compound	symmetry	functional	result
Ba2MgBiAs	Cmc21	r²SCAN+rVV10	mean force-constant self-term for Ba 63 N/m; mean force-constant self-term for Mg 59 N/m; mean force-constant self-term for Bi 72 N/m; mean force-constant self-term for As 73 N/m
PtBaGeO6	P312, no. 149	r2SCAN	rms vibrational amplitude of barium along a single axis at T = 298 K 0.097 Å; rms vibrational amplitude of platinum along a single axis at T = 298 K 0.068 Å; rms vibrational amplitude of germanium along a single axis at T = 298 K 0.076 Å; rms vibrational amplitude of oxygen along a single axis at T = 298 K 0.094 Å
ZnPtIrO6	P-31c	r2SCAN	rms vibrational amplitude of zinc along a single axis at T = 0 K 0.045 Å; rms vibrational amplitude of platinum along a single axis at T = 0 K 0.026 Å; rms vibrational amplitude of iridium along a single axis at T = 0 K 0.026 Å; rms vibrational amplitude of oxygen along a single axis at T = 0 K 0.052 Å
CoLi6O4	P4_2/nmc, no. 137	r²SCAN+U	c_v at 298 K 1.20 J/g·K